Computed values

GaPt3Li2 (space group P-3m1) was studied in r2SCAN meta-GGA, where its V/N equals 13 Å³/atom. Within HSE06 hybrid DFT, Sn2NaCsSb2 (space group R-3m) is found to have a calculated band gap E_g of 0.5 eV. Within r2SCAN meta-GGA, Zr4Hf2KAs3Te6 (space group Cm) is found to have an a-axis plasma frequency of 3.81 eV, an intraband plasma frequency for b-axis polarisation of 3.75 eV, a c-axis plasma frequency of 0.73 eV and an ω_p,mid/ω_p,min of 12.5. Within r2SCAN meta-GGA, the (010) face of HgAg2 (space group Immm) is found to have a WF of 4.3 eV. Within isotropic Eliashberg theory in r2SCAN, ZrNbN (space group P4/nmm) (spin-orbit: if heavy) is found to have an isotropic Eliashberg T_c of 7.9 K. The (110) face of K8CsBr (space group I4/mmm) was studied in r2SCAN+rVV10, where its specific surface energy equals 0.1 J/m². V4CaO11 (space group Cmcm) was studied in DD-r2SCANH, where its DD-r2SCANH minimum direct gap minus fundamental gap equals 0.03 eV. Within r2SCAN meta-GGA, Sc4BaO6 (space group Cmcm) is found to have a G of 80 GPa and an elastic modulus of 205 GPa. ScPt2Ge (space group Cmcm) was studied in r2SCAN with the coupling to phonons, where its γ (r2SCAN) equals 3.60 mJ/(mol K²). Within r2SCAN meta-GGA, MoON (space group Pmn21) is found to have a ΔE_f of -1.1 eV per atom. InKTe (space group Pnma) was studied in r2SCAN meta-GGA, where its magnetization M equals 0.0 μ_B/atom. LiCu2VS4 (space group P222) (temperature: 300) was studied in Boltzmann equation in r2SCAN, where its Tr(κ_L)/3 at 300 K from DFT (r2SCAN) and the Boltzmann transport equation equals 5.41 W m⁻¹ K⁻¹, its minimum over directions of the r2SCAN lattice thermal conductivity (LTC) at 300 K equals 1.39 W m⁻¹ K⁻¹, its ratio of the largest to the smallest principal lattice thermal conductivity at 300 K calculated with r2SCAN equals 6.3, its mean fractional phonon linewidth ⟨Γ/ω⟩ at T = 300 K from r²SCAN equals 2.8 % and its r2SCAN BTE coherent share of κ_lat at 300 K equals 2.76 %. Within HSE06 hybrid DFT, delafossite copper scandium oxide (space group R-3m) is found to have a HSE06 Raman shift of the most intense line of 390 cm^-1, a HSE06-calculated scattering efficiency S of the strongest Raman band above 50 cm⁻¹ of 101.2 10⁻⁹ per cm and steradian, a HSE06-calculated total Raman efficiency S_tot for shifts above 50 cm⁻¹ without LO lines of 118.2 10⁻⁹ per cm and steradian, a strongest-peak-to-total Raman area ratio A_peak/A_total (HSE06) of 86 % and a highest zone-centre vibrational wavenumber from HSE06, excluding the LO shift of 701 cm^-1. Be3Co3SiB2 (space group P-62m) was studied in GGA-PBEsol, where its V/N equals 9 Å³/atom. cubic perovskite strontium cobaltate was studied in r2SCAN meta-GGA, where its mass density equals 5.89 g/cm3, its energy relative to the most stable decomposition products equals 93 meV per atom, its cohesive energy (E_coh) equals 4.93 eV per atom and its density of states at the Fermi level equals 0.53 per eV per atom. In the lab, it shows a density of 5.605 g/cm³ (perovskite, from unit-cell volume). ordered Mg0.5Hg0.5O (space group R-3m) was studied in r2SCAN, Reuss's bound at 300 K, where its bulk modulus in the Reuss approximation at T = 300 K from the r2SCAN meta-GGA equals 91.1 GPa.